Task: estimate the r2SCAN result for La4Ni3PtO10 (P-1).
Answer: total magnetic moment per atom 0.22 μ_B/atom